amorphous 43.9Al2O3·56.1SiO2
functional: a learned potential
mass per unit volume: 2.610 g cm⁻³
total atomic number density: 77.680 atoms/nm³
average coordination number of the cations: 4.231

a-Ga40O60, Pt-on-Ga substitution, site-averaged
functional: HSE
remark: this method failed its lab check; a learned potential made the glass
(+1/0) level relative to the valence band maximum: 2.21 eV
(+1/0) level's depth below the conduction band minimum: 1.54 eV
(0/−1) level relative to the valence band maximum: 2.58 eV
(0/−1) level's depth below the conduction band minimum: 1.17 eV
(+1/−1) level relative to the valence band maximum: 2.39 eV
(+1/−1) level's depth below the conduction band minimum: 1.35 eV

amorphous 40.8Al2O3·59.2MgO
functional: r²SCAN
remark: a learned potential made the glass
static dielectric constant ε_0: 9.423

a-W25O75, interstitial F atom
functional: HSE
remark: this method missed its lab check; a learned potential made the glass
σ[ε_vert(0→-1) − E_VBM] over sites: 0.25 eV